compound, space group, system, experiment, method, remark, surface energy [J m-2]
Al2NP, R3m, "(11-20) surface, 5.2 Å film", -, PET-OMat-S+D3(BJ) (machine-learned potential), -, 1.09
orthorhombic TaNbN2, "Imm2, No. 44", "(100) facet, 5.9 Å slab", -, PBE, doubtful: it includes the strain energy of another functional's geometry, 2.94
NiCu2, I4/mmm, "(001) surface, 5.3 Å film", -, MEAM (force field), -, 1.39
Al, -, "(111) facet, 11.6 Å slab", Al (Fm-3m): mean surface energy = 1.14 J/m² (in ultra high vacuum or helium), PBE, -, 0.91